DFT results

With HSE06 on r²SCAN geometries, we obtain for an H atom (of a hydroxyl; nearest O at 0.979 and 2.11 Å; its O has Zn at 2.00 Å (which has 4 O), Zn at 2.15 Å (4 O), In at 2.18 Å (6 O)) at interstitial H (charge +1; as a hydroxyl; nearest metals Zn at 2.5 Å, Zn at 2.5 Å, In at 2.6 Å, Zn at 2.7 Å and Ga at 3.1 Å) in glassy InGaZnO4 (remark: such values missed their lab check, which had only other elements; a learned potential made the glass; includes a lasting rearrangement of the glass) a ²H quadrupole coupling constant C_Q of 0.258 MHz and an EFG tensor asymmetry of 0.07.